Computed values

When Zn4InAlO7 [P6_3/mmc] is calculated with DFT (PBEsol), the ΔEf is -1.81 eV atom⁻¹.

We ran r2SCAN+D3(BJ) on CaMgSn2P4 [I-4] (remark: doubtful: it includes the strain energy of another functional's geometry) and found that its ΔEf is -0.47 eV atom⁻¹.

When Ca3Nb2TiO9 [P-3m1] is calculated with MACE-MPA-0 (machine-learned potential), the ΔEf is -2.95 eV atom⁻¹.

We ran r2SCAN+D3(BJ) on Zn2GeTe4 [I-42m] (remark: doubtful: it includes the strain energy of another functional's geometry) and found that its ΔEf is -0.31 eV atom⁻¹.

We ran DFT (PBEsol) on TiMo4Cu [F-43m] and found that its ΔEf is 0.40 eV atom⁻¹.

We ran r2SCAN+rVV10 on ZnSb4Te7 [P-3m1] and found that its ΔEf is -0.15 eV atom⁻¹.

When In2Ga4Te3S3 [Cm] is calculated with optB88-vdW, the ΔEf is -0.51 eV atom⁻¹.

When Mn3N [P-6m2] is calculated with DFT-LDA (remark: doubtful: it includes the strain energy of another functional's geometry), the ΔEf is -0.48 eV atom⁻¹. In experiments on Mn3N (phase not stated), the formation enthalpy is -31.2 kcal/mol (298 K).

We ran optB88-vdW on C6H9N3S2 [P2_1] (remark: doubtful: it includes the strain energy of another functional's geometry) and found that its ΔEf is -0.09 eV atom⁻¹.

We ran BEEF-vdW on Cu2HgSnTe4 [Aem2] and found that its ΔEf is -0.12 eV atom⁻¹.

We ran DFT (PBEsol) on Ga6BAs7 [R3m] and found that its ΔEf is -0.18 eV atom⁻¹.

When VNi5As [P4/mmm] is calculated with DFT-LDA, the ΔEf is -0.21 eV atom⁻¹.

We ran OFR2 on TaWRuNi5 [Amm2] (remark: doubtful: it includes the strain energy of another functional's geometry) and found that its ΔEf is -0.21 eV atom⁻¹.

We ran DFT (PBEsol) on Sr2PdO3 [Immm] and found that its ΔEf is -2.11 eV atom⁻¹.

We ran MACE-MPA-0 (machine-learned potential) on YNiPb2 [Cmcm] and found that its ΔEf is -0.16 eV atom⁻¹.

We ran PET-OMat-S (machine-learned potential) on NbCr4Mo5 [P4/mmm] and found that its ΔEf is 0.06 eV atom⁻¹.

When Y4IrNi3 [I4/mmm] is calculated with HSE06 hybrid DFT, the ΔEf is -0.53 eV atom⁻¹.

We ran SevenNet-0 (machine-learned potential) on Au4AlGa [Pmc2_1] and found that its ΔEf is -0.25 eV atom⁻¹.

We ran DFT (PBEsol) on CaSnS3 [Cmcm] and found that its ΔEf is -1.10 eV atom⁻¹.

When Ta2Co2SiGe [Pm] is calculated with AM05 (remark: doubtful: it includes the strain energy of another functional's geometry), the ΔEf is -0.20 eV atom⁻¹.

We ran DFT (PBEsol) on Li2YScTe4 [P-1] and found that its ΔEf is -1.20 eV atom⁻¹.

We ran HSE06 hybrid DFT on PbSiGe2 [Amm2] (remark: doubtful: it includes the strain energy of another functional's geometry) and found that its ΔEf is 0.21 eV atom⁻¹.

We ran MACE-MPA-0 (machine-learned potential) on TiFe2Sn [P4/mmm] and found that its ΔEf is -0.14 eV atom⁻¹.

We ran r2SCAN meta-GGA on PtAg15 [P-6m2] and found that its ΔEf is 0.00 eV atom⁻¹.